Computed values

Calculations on LaAlTeO6 (P-31c, #163) with r2SCAN+rVV10 yield a bulk modulus of 154 GPa.

Calculations on Sr9Bi3Ir8O36 (R3, #146) with DFT (r2SCAN) yield a formation energy of -1.6 eV/atom.

With DFT (r2SCAN), we obtain for Ti3N2 (Cmcm, #63) a density of 5.07 g/cm³, an energy above competing phases of 54 meV/atom, a cohesive energy of 6.35 eV/atom and a states at Fermi level of 0.65 per eV per atom.

With r2SCAN+rVV10, we obtain for CaMgS2 (R-3m, #166) a volume of 20 Å³/atom.